According to HSE12s+SOC, In substituting for Ir in IrAl3 (space group P63/mmc) (12.5% In) has an electronic DOS in a window of about ±0.4 eV centered on the Fermi energy of 0.171 states/eV per atom.